| Compound | System | Functional | Remark | Result |
|---|---|---|---|---|
| 3-atom Mn nanocluster on the (101) face of α-cristobalite SiO2 carrying 2.4 Me3SiO groups/nm² and 2.4 OH groups/nm² | lowest-energy structure found, unreacted with the surface | r2SCAN+rVV10 | this method missed its lab check; an atom lies within the surface; may include a change of the surface itself; includes the cost of raising sunken adatoms to the surface; rests on an intact structure that is metastable against reacting with the surface; its magnetic state differs between methods | −E_form per atom of the adsorbed cluster, relative to isolated adatoms (positive = stable) 0.61 eV; E_(N−1) + E1 − EN (adsorbed clusters and isolated adatom) 1.20 eV |
| 2-atom Mg cluster on the β-Si3N4(10-10) surface with NH2 and NH groups at 4.5 and 4.5 per nm², respectively | lowest-energy structure found, unreacted with the surface | DFT-PBEsol | the same calculation in r2SCAN+rVV10 missed its lab check | −E_form per atom of the adsorbed cluster, relative to isolated adatoms (positive = stable) 0.15 eV; E_(N−1) + E1 − EN (adsorbed clusters and isolated adatom) 0.30 eV; formation energy per atom with respect to bulk metal 1.31 eV; average binding energy per atom of the supported cluster, free-atom reference (positive = bound) 0.40 eV |